Computed values

Within DFT (r2SCAN), Si substituting for Ti at the Σ3 (112)[1-10] symmetric tilt grain boundary in rock-salt TiN (Ti substitutional site, 1.8 Å off the boundary plane, 1 solute/0.88 nm²) (remark: not checked against measurements) is found to have a segregation energy relative to a substitutional site in bulk TiN (negative = favorable segregation) of -0.09 eV.